PBEsol ΔSCF on r²SCAN+rVV10 geometries gives a C atom (in C2H6N; bonded to 3 H and N; one of 2 alike) of the adsorbed product of the step Zr(NMe2)4 → Zr(NMe2)3* + NMe2* on bare Ge(100), with buckled dimers (p(2×2)) (coverage 0.78 per nm²) (remark: its lab check passed, but had no case like this; the product may have lower forms) a core-level C 1s binding energy (from the vacuum level of the adsorbate-free surface, calibrated to one measured line) of 289.94 eV. HSE06 ΔSCF on r²SCAN+rVV10 geometries predicts that a C atom (in C12H29O4Zr; bonded to 3 H and C; one of 8 alike) of reacted Zr(OiPr)4 (turned into C12H29O4Zr (with H from the slab, on O)) on α-cristobalite SiO2(101) with 4.9 single silanols per nm² (coverage 0.61 per nm²) (remark: its lab check passed, but had no case like this; other products may be lower) has a core-level C 1s binding energy (from the vacuum level of the adsorbate-free surface, calibrated to one measured line) of 289.81 eV. HSE06 ΔSCF on r²SCAN+rVV10 geometries gives a C atom (bonded to H, 2 C and Co; one of 5 alike) of intact adsorbed CoCp(CO)2 on fluorinated monoclinic HfO2(-111), with 18.3 F per nm² (coverage 0.76 per nm²) (remark: its lab check passed, but had no case like this; the surface is metastable, as it has a lower form; a bond of the surface opens) a core-level C 1s binding energy (from the vacuum level of the adsorbate-free surface, calibrated to one measured line) of 290.86 eV. PBEsol ΔSCF on r²SCAN+rVV10 geometries gives a C atom (bonded to 3 H and Ga; one of 2 alike) of intact adsorbed GaMe3 on pristine monoclinic ZrO₂(1̄11) (adsorbed at a surface density of 0.75 × 10¹⁴ per cm²) (remark: its lab check passed, but had no case like this) a core-level C 1s binding energy (from the vacuum level of the adsorbate-free surface, calibrated to one measured line) of 288.62 eV. r²SCAN ΔSCF on r²SCAN+rVV10 geometries gives a C atom (in C8H20N2Si; bonded to 3 C and N; C-C 1.52 to 1.53 Å, C-N 1.52 Å) of reacted SiH2(NHtBu)2 (split into C8H20N2Si (on O and Ru) and 2 × H (on Ru)) on O(2×2)/Ru(0001) surface with hcp-site O at 1/4 ML coverage (adsorbed at a surface density of 0.57 × 10¹⁴ per cm²) (remark: its lab check passed, but had no case like this; other products may be lower) a core-level C 1s binding energy (from the Fermi level, calibrated to one measured line) of 285.91 eV. r²SCAN ΔSCF on r²SCAN+rVV10 geometries predicts that a C atom (in C6MoO5; bonded to O and Mo; C-O 1.18 Å, C-Mo 2.02 Å) of reacted Mo(CO)6 (split into C6MoO5 (on Si and Ti) and O (on Si and Ti)) on clean C54 TiSi₂(001) surface (adsorbed at a surface density of 0.64 × 10¹⁴ per cm²) (remark: its lab check passed, but had no case like this; the thin slab distorts; the surface is metastable, as it has a lower form; other products may be lower) has a core-level C 1s binding energy (from the Fermi level, calibrated to one measured line) of 286.30 eV. PBEsol ΔSCF on r²SCAN+rVV10 geometries gives a C atom (in C7H9Ru; bonded to H, 2 C and Ru; one of 4 alike) of the adsorbed product of the step Ru(EtCp)2 → Ru(EtCp)* + EtCp* on bare (111)-oriented iridium surface (adsorbed at a surface density of 0.98 × 10¹⁴ per cm²) (remark: its lab check passed, but had no case like this; the product may have lower forms) a core-level C 1s binding energy (from the Fermi level, calibrated to one measured line) of 284.47 eV. r²SCAN ΔSCF on r²SCAN+rVV10 geometries predicts that a C atom (bonded to 3 H and C; C-C 1.49 Å) of intact adsorbed acetylacetone (enol) on fluorinated anatase TiO2(101), with 5.2 terminal F and 5.2 bridging F per nm² (coverage 0.86 per nm²) (remark: its lab check passed, but had no case like this; a bond of the surface opens) has a core-level C 1s binding energy (from the vacuum level of the adsorbate-free surface, calibrated to one measured line) of 291.56 eV. HSE06 ΔSCF on r²SCAN+rVV10 geometries gives a C atom (bonded to O and 2 C; one of 2 alike) of intact adsorbed acetylacetone (enol) on α-Al₂O₃ with a hydroxylated (11̄02) facet carrying terminal OH at 4.1 nm⁻² and bridged OH at 4.1 nm⁻² (adsorbed at a surface density of 0.82 × 10¹⁴ per cm²) (remark: at best metastable, as a reacted form is lower; less sure, as electrons probably drifted into a level that the hole pulls down) a core-level C 1s binding energy (from the vacuum level of the adsorbate-free surface, calibrated to one measured line) of 292.81 eV. PBEsol ΔSCF on r²SCAN+rVV10 geometries predicts that a C atom (bonded to H, 2 C and Hf) of intact adsorbed HfCp(NMe2)3 on bare (0001) face of beta-Si₃N₄ (adsorbed at a surface density of 0.67 × 10¹⁴ per cm²) (remark: its lab check passed, but had no case like this; the surface is metastable, as it has a lower form; partly dissociated, with a bond stretched by over 18%; at best metastable, as a reacted form is lower; less sure, as electrons probably drifted into a level that the hole pulls down) has a core-level C 1s binding energy (from the vacuum level of the adsorbate-free surface, calibrated to one measured line) of 289.89 eV. PBEsol ΔSCF on r²SCAN+rVV10 geometries gives a C atom (in C10H10Ni; bonded to H and 2 C, and to Si of the surface; one of 2 alike) of reacted NiCp2 (inserted into a surface Si-Si bond) on Si(100)-(2×1):H,OH with one of each on every dimer and all OH along the same edge of the row (adsorbed at a surface density of 0.85 × 10¹⁴ per cm²) (remark: its lab check passed, but had no case like this; the surface is metastable, as it has a lower form; other products may be lower) a core-level C 1s binding energy (from the vacuum level of the adsorbate-free surface, calibrated to one measured line) of 288.78 eV. HSE06 ΔSCF on r²SCAN+rVV10 geometries predicts that a C atom (in C2F3O2; bonded to 2 O and C) of the adsorbed product of the step OH* + CF3COOH → O2CCF3* + H2O on hydroxylated (010) surface of β-Ga₂O₃ with OH densities of 5.8 nm⁻² (terminal) and 5.8 nm⁻² (bridging) (adsorbed at a surface density of 0.73 × 10¹⁴ per cm²) (remark: its lab check passed, but had no case like this; the product may have lower forms; less sure, as electrons probably drifted into a level that the hole pulls down) has a core-level C 1s binding energy (from the vacuum level of the adsorbate-free surface, calibrated to one measured line) of 294.56 eV. r²SCAN ΔSCF on r²SCAN+rVV10 geometries gives a C atom (in CH3; bonded to 3 H, and to 3 Co of the surface) of reacted ZnMe2 (split into CH3Zn (on Co) and CH3 (on Co)) on bare (0001)-oriented cobalt surface (adsorbed at a surface density of 1.19 × 10¹⁴ per cm²) (remark: its lab check passed, but had no case like this; other products may be lower) a core-level C 1s binding energy (from the Fermi level, calibrated to one measured line) of 283.74 eV. PBEsol ΔSCF on r²SCAN+rVV10 geometries predicts that a C atom (bonded to H and 2 C, and to 2 W of the surface; one of 3 alike) of intact adsorbed HfCp(NMe2)3 on bare (110)-oriented tungsten surface (adsorbed at a surface density of 0.88 × 10¹⁴ per cm²) (remark: its lab check passed, but had no case like this; partly dissociated, with a bond stretched by over 18%) has a core-level C 1s binding energy (from the Fermi level, calibrated to one measured line) of 284.36 eV. HSE06 ΔSCF on r²SCAN+rVV10 geometries predicts that a C atom (bonded to O and Co) of intact adsorbed CoCp(CO)2 on bare GaN(10-10) (coverage 1.01 per nm²) (remark: its lab check passed, but had no case like this; less sure, as electrons probably drifted into a level that the hole pulls down) has a core-level C 1s binding energy (from the vacuum level of the adsorbate-free surface, calibrated to one measured line) of 292.39 eV. PBEsol ΔSCF on r²SCAN+rVV10 geometries predicts that a C atom (in C5O5W; bonded to O and W; one of 2 alike) of reacted W(CO)6 (split into C5O5W (on Pd) and CO (on Pd)) on bare (111)-oriented palladium surface (adsorbed at a surface density of 0.95 × 10¹⁴ per cm²) (remark: its lab check passed, but had no case like this; other products may be lower) has a core-level C 1s binding energy (from the Fermi level, calibrated to one measured line) of 285.68 eV. r²SCAN ΔSCF on r²SCAN+rVV10 geometries gives a surface C atom (bonded to C and 2 Si; 0.5 Å above the adsorbate-free surface's top heavy atom) beside adsorbed atomic O on bare 4H-SiC(11-20) (coverage 0.93 per nm²) (remark: a bond of the surface opens) a core-level C 1s binding energy (from the vacuum level of the adsorbate-free surface, calibrated to one measured line) of 288.04 eV, a core-level C 1s binding-energy shift (relative to the substrate's own line) of 0.23 eV, an initial-state part of the C 1s shift (relative to the substrate's own line) of 0.79 eV and a final-state (screening) part of the C 1s shift (relative to the substrate's own line) of -0.56 eV. PBEsol ΔSCF on r²SCAN+rVV10 geometries predicts that a C atom (in C2H5; bonded to 2 H and C, and to Ti of the surface) of the adsorbed product of the step ZnEt2 → ZnEt* + Et* on bare TiN(100) surface (adsorbed at a surface density of 0.86 × 10¹⁴ per cm²) (remark: its lab check passed, but had no case like this; the product may have lower forms) has a core-level C 1s binding energy (from the Fermi level, calibrated to one measured line) of 283.25 eV. PBEsol ΔSCF on r²SCAN+rVV10 geometries gives a C atom (in C4H10Ga; bonded to 2 H, C and Ga; one of 2 alike) of reacted GaEt3 (split into C4H10Ga (on Al and N) and C2H5 (on Al)) on bare AlN(101̄0) surface (adsorbed at a surface density of 1.08 × 10¹⁴ per cm²) (remark: its lab check passed, but had no case like this; other products may be lower) a core-level C 1s binding energy (from the vacuum level of the adsorbate-free surface, calibrated to one measured line) of 289.44 eV. HSE06 ΔSCF on r²SCAN+rVV10 geometries gives a C atom (in C4H12GaN2; bonded to 3 H and N; C-N 1.47 Å; one of 2 alike) of the adsorbed product of the step O-H* + Ga(NMe2)3 → O-Ga(NMe2)2* + HNMe2 on hydroxyl-covered wurtzite-type ZnO(0001) bearing 5.6 bridge-bonded OH groups per square nanometer (adsorbed at a surface density of 0.92 × 10¹⁴ per cm²) (remark: its lab check passed, but had no case like this; the slab has an unscreened polarization field; the slab's own field lowers the top's lines by roughly 0.2 eV against the substrate's; the product may have lower forms) a core-level C 1s binding energy (from the vacuum level of the adsorbate-free surface, calibrated to one measured line) of 288.81 eV. r²SCAN ΔSCF on r²SCAN+rVV10 geometries gives a C atom (in C4F5; bonded to 2 C and F; C-C 1.33 to 1.40 Å, C-F 1.44 Å) of reacted hexafluorobutadiene (split into C4F5 (on Mg and O) and F (on Mg)) on bare MgO(100) surface (adsorbed at a surface density of 0.71 × 10¹⁴ per cm²) (remark: its lab check passed, but had no case like this; other products may be lower) a core-level C 1s binding energy (from the vacuum level of the adsorbate-free surface, calibrated to one measured line) of 291.81 eV. RPBE ΔSCF on r²SCAN+rVV10 geometries gives a C atom (in C2H6N; bonded to 3 H and N; one of 2 alike) of the adsorbed product of the step SiMe3(NMe2) → SiMe3* + NMe2* on bare (0001)-oriented rhenium surface (adsorbed at a surface density of 0.95 × 10¹⁴ per cm²) (remark: its lab check passed, but had no case like this; the product may have lower forms) a core-level C 1s binding energy (from the Fermi level, calibrated to one measured line) of 285.25 eV. PBEsol ΔSCF on r²SCAN+rVV10 geometries gives a surface C atom (bonded to H and 3 C; 0.1 Å above the adsorbate-free surface's top heavy atom) beside reacted EtOH (split into C2H5O (on C) and H (on C)) on bare diamond(100), with symmetric dimers (2×1) (coverage 0.99 per nm²) (remark: other products may be lower) a core-level C 1s binding energy (from the vacuum level of the adsorbate-free surface, calibrated to one measured line) of 290.51 eV and a core-level C 1s binding-energy shift (relative to the substrate's own line) of -0.55 eV. r²SCAN ΔSCF on r²SCAN+rVV10 geometries predicts that a C atom (in C12H29N3Ta; bonded to N and 3 C) of the adsorbed product of the step O-H* + Ta(NtBu)(NEt2)3 → O-Ta(NtBu)(NEt2)2* + HNEt2 on amorphous InGaZnO₄ with a surface OH density of 6.9 nm⁻² (adsorbed at a surface density of 0.86 × 10¹⁴ per cm²) (remark: its lab check passed, but had no case like this; one small patch, and a learned potential made the glass; the surface is metastable, as it has a lower form; the product may have lower forms) has a core-level C 1s binding energy (from the vacuum level of the adsorbate-free surface, calibrated to one measured line) of 290.31 eV.